DFT results

HSE06+D3(BJ) predicts that C20H14N4 (space group P-1) (at 3 GPa) has a theoretical band gap E_g of 2.47 eV. BEEF-vdW gives Ga2Ni2Se5 (space group P-3m1) a theoretical band gap E_g of 0.00 eV.